Calculated properties

Task: estimate the PBEsol result for the barium lanthanum indium nitride BaLa$_{2}$InN in P4/mmm.
Answer: wavenumber of the lowest-lying optical phonon at the Brillouin zone centre (negative if imaginary) -28.42 cm⁻¹

Task: estimate the MACE-MPA-0 (machine-learned potential) result for KNaPH in P3m1.
Answer: wavenumber of the lowest-lying optical phonon at the Brillouin zone centre (negative if imaginary) 79.12 cm⁻¹

Q: What does r2SCAN give for the indium gallium telluride InGaTe in P3m1 (-1% uniaxial strain along [0001])?
A: The wavenumber of the lowest-lying optical phonon at the Brillouin zone centre (negative if imaginary) is 65.63 cm⁻¹.

Task: estimate the PET-OMat-S (machine-learned potential) result for hexagonal tricobalt nitride (-1.5% biaxial strain in the (11-20) plane).
Answer: wavenumber of the lowest-lying optical phonon at the Brillouin zone centre (negative if imaginary) 141.1 cm⁻¹